Calculated properties

- PdIr4Nb5 (No. 123), under uniaxial strain of +2% in the [001] direction, other dimensions fixed: r²SCAN mean distance to the nearest neighbour 2.812 Å, shortest distance from Ir to its first shell of neighbours 2.789 Å, longest distance from Ir to its first shell of neighbours 2.852 Å
- C8H12S4 (No. 2), at 4.5 GPa: HSE06+D3 calculated smallest direct gap 2.579 eV
- AlLaF6 (No. 225), under uniaxial strain of +2% in the [110] direction, other dimensions fixed: GGA-PBEsol (remark: doubtful) hole mass (harmonic mean over directions) 5.553 m_e
- Ti2VSi3C6 (No. 156), under uniaxial strain of +2% in the [11-20] direction, other dimensions fixed: GGA-PBEsol reflectance at 589 nm 42.84 %, refractive index at 589 nm 4.255, extinction coefficient at 589 nm 1.470, refractive index at 193 nm 2.012, extinction coefficient at 193 nm 1.745
- Ta2CrRu (Fm-3m): GGA-PBEsol density of states within about 0.2 eV of the Fermi level 0.303 states/eV per atom, mean Fermi velocity 4.714 10⁵ m/s
- PtPd4Se (No. 12): TM (remark: doubtful: it includes the strain energy of another functional's geometry) formation energy -0.07 eV/atom
- Ni2LaGe (No. 63): r²SCAN density of states within about 0.2 eV of the Fermi level 0.723 states/eV per atom
- ordered InTe0.25S0.75 (No. 6): r²SCAN lattice constant a 4.902 Å, lattice constant b 4.087 Å, lattice constant c 10.91 Å, density 5.191 g/cm³, mean distance to the nearest neighbour 2.577 Å
- InCu3 (No. 59): GGA-PBEsol volume 13.6 Å³/atom
- MnPd4CuGa2 (P4/mmm), at 6 GPa: GGA-PBEsol magnetic moment 0.00 μB/atom
- H4FeO2Cl2 (C2/m), +3% uniaxial strain along [001]: B3LYP largest spin moment on one atom 3.639 μB
- NaAcPb2S4 (Cmme): r²SCAN volume 26.9 Å³/atom
- V2ZrC2 (No. 71): HSE formation energy -0.81 eV/atom
- ordered Hf0.5Zr0.5Fe2 (No. 216), [001] axis strained uniaxially by +2%: LDA magnetic moment 0.73 μB/atom
- UPtP2 (P4/nmm): PBEsol+SOC density of states within about 0.2 eV of the Fermi level 1.257 states/eV per atom, largest spin moment on one atom 0.391 μB, largest orbital moment on one atom, in size 0.601 μB
- ordered Ge1.5Si1.5N4 (No. 146): PET-OMat-S (machine-learned potential) volume 10.7 Å³/atom
- SnGe2SiO8 (No. 81): r²SCAN calculated band gap 3.96 eV
- Au2BaGeS2Se2 (No. 18): mBEEF electron effective mass 0.35 m_e
- Bi2Pb5O2 (No. 123): HSE density of states within about 0.2 eV of the Fermi level 0.053 states/eV per atom
- ZnCuO2 (No. 156): PET-OMat-S (machine-learned potential) volume 12.1 Å³/atom
- CoTi3Hf3SeS (No. 174), +0.8% equibiaxial strain in (0001): r²SCAN strain normal to the (0001) plane -0.644 %
- MoMgN2 (No. 166): r²SCAN elastic constant C13 149.8 GPa, elastic constant C33 444.7 GPa, elastic constant C44 144.1 GPa, Poisson's ratio (Hill average) 0.241, longitudinal speed of sound in a polycrystal 8.477 km/s, transverse speed of sound in a polycrystal 4.954 km/s
- Zn6AuRuSr2 (No. 12): WC volume 21.4 Å³/atom
- Fe6SnSi (R-3m): BEEF-vdW magnetic moment 1.36 μB/atom